Simulation summary

We ran ωB97X-D3(BJ) on the entrance-channel complex of the gas-phase RuCl2(CO)3 + N2H4 → Ru(NH2NH)Cl(CO)3 + HCl protolysis (spin multiplicity 1) and found that its ΔS with respect to the free reactants at 298 K and 1 bar is -176.1 J/(mol K) and its sum of Hirshfeld charges on the atoms of the first reactant is -0.20 e.
When the product complex of the gas-phase ligand exchange Rh(acac)(cod) + AlCl3 → Rh(cod)Cl + Al(acac)Cl2 (singlet; acac: acetylacetonate, cod: 1,5-cyclooctadiene) is calculated with ωB97X-D3(BJ), the ΔS with respect to the free reactants at 298 K and 1 bar is -175.8 J/(mol K), the bond length d_Rh–Cl of the additional bond between the two reacting species is 2.41 Å, the MBO of the extra Rh–Cl bond between the two reactants is 0.50 and the sum of Hirshfeld charges on the atoms of the first reactant is 0.22 e.
We ran ωB97X-D3(BJ) on an intermediate of the gas-phase ligand exchange Ru(MeCp)2 + Al(CH3)3 → Ru(MeCp)(CH3) + Al(MeCp)(CH3)2 (singlet, with both the old and the new bonds) and found that its ΔS with respect to the free reactants at 298 K and 1 bar is -175.5 J/(mol K), its bond length d_Ru–Al of the additional bond between the two reacting species is 2.72 Å, its MBO of the extra Ru–Al bond between the two reactants is 0.17 and its sum of Hirshfeld charges on the atoms of the first reactant is 0.22 e.
We ran ωB97X-D3(BJ) on the reactant complex of the gas-phase ligand exchange Ta(CH3)Cl4 + Al(CH3)3 → Ta(CH3)2Cl3 + Al(CH3)2Cl (singlet) and found that its ΔS with respect to the free reactants at 298 K and 1 bar is -161.5 J/(mol K) and its sum of Hirshfeld charges on the atoms of the first reactant is 0.23 e.